Computed values

Within HSE06, the point defect Ni_Pd in pyrite-type palladium diselenide (1-in-8 replacement) is found to have a near-Fermi-level density of states (DOS, window half-width ≈ 0.4 eV) of 0.449 states/eV per atom. Pt substituting for Ni in ScNi6Si6 (space group P6/mmm) (16.7% Pt) was studied in rSCAN, where its near-Fermi-level density of states (DOS, window half-width ≈ 0.4 eV) equals 0.428 states/eV per atom. Within PBEsol, the point defect Al_Co in HfCoSi (space group Pnma) (1-in-8 replacement) is found to have a near-Fermi-level density of states (DOS, window half-width ≈ 0.4 eV) of 0.636 states/eV per atom. filled skutterudite PrRu4As12 was studied in MS0, where its near-Fermi-level density of states (DOS, window half-width ≈ 0.4 eV) equals 0.481 states/eV per atom, its spin polarisation in the vicinity of the Fermi level equals 48.96 % and its maximum local spin moment equals 2.044 Bohr magnetons. A neutral Sc-on-Rh antisite (next to 6 Ga, 6 Rh and 2 Sc) in ScRh4Ga3 (space group Pmmm) (32-atom cell) was studied in HSE06, where its near-Fermi-level density of states (DOS, window half-width ≈ 0.4 eV) equals 0.249 states/eV per atom. ZrNb5Mo10 (space group I41/amd) (far pair) was studied in PBEsol, where its near-Fermi-level density of states (DOS, window half-width ≈ 0.4 eV) equals 0.617 states/eV per atom and its E(pair) − E(isolated defects) equals 0.071 eV. Within HSE06, the point defect Li_Cu in L12 PdCu3 (space group Pm-3m) (1-in-24 replacement) is found to have a near-Fermi-level density of states (DOS, window half-width ≈ 0.4 eV) of 0.231 states/eV per atom. TiZr4In (space group P2/m) was studied in r2SCAN, where its near-Fermi-level density of states (DOS, window half-width ≈ 0.4 eV) equals 1.195 states/eV per atom, its polycrystalline shear modulus in the Voigt-Reuss-Hill approximation equals 40.05 GPa, its VRH Young's modulus equals 105.7 GPa, its Poisson's ratio νH in the Hill approximation equals 0.320, its polycrystalline P-wave velocity equals 4.756 km/s and its vt (polycrystal) equals 2.448 km/s.